Computed values

We ran GGA-PBEsol on MoV4Si3C8 [#156] and found that its DOS near EF (about ±0.4 eV) is 0.525 states/eV per atom.
When InSc2O [#166] is calculated with GGA-PBEsol, the DOS near EF (about ±0.2 eV) is 0.297 states/eV per atom and the ⟨vF⟩ is 5.029 10⁵ m/s.
When dimanganese nitride (Mn2N) [#58] (biaxial ε∥ = +1%, (001) plane) is calculated with PET-OMat-S (machine-learned potential), the strain-induced change in total energy is 1.940 meV per atom and the mean in-plane normal stress in the tension-positive convention is 3.036 GPa.
When B2 RuTi [#221] (-1.5% uniaxial deformation along [111], cell otherwise fixed) is calculated with r2SCAN meta-GGA, the average nearest-neighbor distance is 2.619 Å, the minimum distance from Ru to its nearest neighbors is 2.619 Å and the longest Ru bond length in the first coordination shell is 2.654 Å.
We ran vdW-DF2 on Ti6TlInN2 [P4/mmm] and found that its formation energy is -0.68 eV atom⁻¹.
When RbCsP2O5 [#1] is calculated with MS-PBEl (remark: doubtful: it includes the strain energy of another functional's geometry), the formation energy is -2.04 eV atom⁻¹.
Measurements on BiFeO3 (perovskite) find a saturation moment per atom of 0.01 μB (in a saturating field, 5 K, weak ferromagnetism of canted antiferromagnet, epitaxial film, SQUID magnetometry). When rhombohedral bismuth ferrite [#161] (+3.6% [0001]/[11-20] shear strain) is calculated with HSE06 hybrid DFT, the magnetic moment per atom is 0.00 μB per atom.
Experimentally, unstrained Mg2TiO4 (cubic, Fd-3m) has a density of 3520 kg/m³, or 3.52 g/cm³. We ran GGA-PBEsol on inverse spinel magnesium orthotitanate [#74] (biaxial ε∥ = +1.5%, (001) plane) and found that its a-axis length is 6.017 Å, its cell parameter along the b axis is 6.050 Å, its c-axis length is 8.323 Å, its crystallographic density Dx is 3.518 g/cc, its average nearest-neighbor distance is 1.974 Å and its minimum distance from Ti to its nearest neighbors is 1.920 Å.
When AlGa2InSb4 [#42] is calculated with HSE06 hybrid DFT, the lowest photon energy hν with α ≥ 10 μm⁻¹ is 1.951 eV, the power reflection coefficient at 589 nm is 41.98 %, the RI at 589 nm is 4.504, the extinction coefficient k at 589 nm is 0.869, the RI at 193 nm is 0.941 and the extinction coefficient k at 193 nm is 2.562.
When Zn2Mg2SSe2Te [#38] is calculated with HSE06 hybrid DFT, the lowest photon energy hν with α ≥ 10 μm⁻¹ is 3.989 eV, the power reflection coefficient at 589 nm is 16.82 %, the RI at 589 nm is 2.391, the extinction coefficient k at 589 nm is 0.010, the RI at 193 nm is 2.605 and the extinction coefficient k at 193 nm is 1.880.
When Cd5Hg3S7Se [#156] (same cell size and shape as Hg3Zn5S7Se) is calculated with HSE06 hybrid DFT, the calculated min. direct gap is 1.448 eV and the directional harmonic mean hole mass ⟨1/mh*⟩⁻¹ is 0.327 m0.
When TaLuN2O [#14] (same cell size and shape as LaTaN2O) is calculated with r2SCAN meta-GGA, the directional harmonic mean hole mass ⟨1/mh*⟩⁻¹ is 1.182 m0.